Q: What does BEEF-vdW give for CIF3 (Cmc21)?
A: The formation energy from the elements is -1.30 eV per atom.

Q: What does BEEF-vdW give for ZrTaV₂O₆ (R3) (remark: doubtful: it includes the strain energy of another functional's geometry)?
A: The formation energy from the elements is -2.49 eV per atom.

Task: estimate the DFT-PBEsol result for WRh2Al3 (P4/mmm).
Answer: formation energy from the elements -0.65 eV per atom

Task: estimate the MACE-MPA-0 (machine-learned potential) result for TaHf₂SSe₅ (Cm) (remark: doubtful: it includes the strain energy of another functional's geometry).
Answer: formation energy from the elements -1.19 eV per atom

Q: What does DFT-r2SCAN give for FePt₂Ni₈ (C2/m)?
A: The formation energy from the elements is -0.09 eV per atom.

Task: estimate the AM05 result for BaYNaTe₃ (Cmcm) (remark: doubtful: it includes the strain energy of another functional's geometry).
Answer: formation energy from the elements -1.34 eV per atom

Task: estimate the DFT-PBEsol result for Ti₅Cu₃ (P4/mmm).
Answer: formation energy from the elements -0.10 eV per atom

Q: What does SevenNet-0 (machine-learned potential) give for Cs4MgAs2 (R-3m)?
A: The formation energy from the elements is -0.39 eV per atom.

Q: What does MS2 give for ZnAl₄As₄Se (R3m) (remark: doubtful: it includes the strain energy of another functional's geometry)?
A: The formation energy from the elements is -0.61 eV per atom.

Q: What does DFT-PBEsol give for PdSbSe (P2₁3)?
A: The formation energy from the elements is -0.45 eV per atom.

Task: estimate the HSE06+D3(BJ) result for AuS (P6₃/mmc) (remark: doubtful: it includes the strain energy of another functional's geometry).
Answer: formation energy from the elements 0.36 eV per atom

Task: estimate the DFT-PBEsol result for SrPbCr2O8 (I-4m2).
Answer: formation energy from the elements -2.08 eV per atom

Task: estimate the MACE-MPA-0 (machine-learned potential) result for Na₂SO₄ (Cmcm).
Answer: formation energy from the elements -1.97 eV per atom
In the lab, it shows a formation enthalpy of -330.9 kcal/mol (III, 298 K).

Task: estimate the vdW-DF3-opt2 result for VWTa₂C₄ (R3̄m) (remark: doubtful: it includes the strain energy of another functional's geometry).
Answer: formation energy from the elements -0.43 eV per atom

Task: estimate the r²SCAN+D3(BJ) result for C₄H₆Cl₁₀Ge₄ (P1̄).
Answer: formation energy from the elements -0.65 eV per atom

Task: estimate the DFT-PBEsol result for V₃Cr₂C₂N₃ (R3m).
Answer: formation energy from the elements -0.66 eV per atom

Task: estimate the r²SCAN+rVV10 result for V₂MoSe₂Te₄ (P3m1).
Answer: formation energy from the elements -0.47 eV per atom

Q: What does DFT-PBEsol give for Mg₂HgZnS₄ (R3m) (R3m atomic arrangement with 30% mixed pairs)?
A: The formation energy from the elements is -0.93 eV per atom.

Task: estimate the DFT-PBEsol result for Sr₂SiCN₄ (C2/m).
Answer: formation energy from the elements -0.70 eV per atom

Task: estimate the WC result for ZnMnGe (P4/nmm) (remark: not the ground state; doubtful: it includes the strain energy of another functional's geometry).
Answer: formation energy from the elements -0.08 eV per atom

Task: estimate the rev-vdW-DF2 result for Sb₆S₂Te₇ (C2/m).
Answer: formation energy from the elements -0.15 eV per atom

Task: estimate the DFT-PBEsol result for ordered In₀.₂Ga₀.₈As (Cm).
Answer: formation energy from the elements -0.28 eV per atom

Q: What does PET-OMat-S (machine-learned potential) give for Mo₃Rh (Pm3̄n)?
A: The formation energy from the elements is -0.02 eV per atom.

Q: What does DFT-HSE06 give for PbGe₃S₄ (Pmmm) (remark: doubtful: it includes the strain energy of another functional's geometry)?
A: The formation energy from the elements is -0.17 eV per atom.

Q: What does PET-OMat-S (machine-learned potential) give for TiPt7 (I4/mmm)?
A: The formation energy from the elements is -0.47 eV per atom.

Q: What does DFT-r2SCAN give for Zn₅HgO₆ (C2/m)?
A: The formation energy from the elements is -1.28 eV per atom.

Q: What does SevenNet-0 (machine-learned potential) give for Sc₃Ga (I4/mmm) (remark: doubtful: it relaxed to a cell whose proportions differ from the given one's by over 8%)?
A: The formation energy from the elements is -0.34 eV per atom.

Q: What does vdW-DF give for Zr₄Ti₂MoBi (Amm2) (remark: doubtful: it includes the strain energy of another functional's geometry)?
A: The formation energy from the elements is 0.00 eV per atom.

Task: estimate the DFT-r2SCAN result for PbHf₅C₃Ge₃ (P3m1).
Answer: formation energy from the elements -0.12 eV per atom

Task: estimate the DFT-r2SCAN result for Pb₄SSeTe₂ (C2/m).
Answer: formation energy from the elements -0.58 eV per atom

Task: estimate the DFT-HSE06 result for Ru₆Rh₄CuNi (P3m1) (remark: doubtful: it includes the strain energy of another functional's geometry).
Answer: formation energy from the elements 0.09 eV per atom

Task: estimate the DFT-HSE06 result for Na3NbO8 (I-42m).
Answer: formation energy from the elements -1.34 eV per atom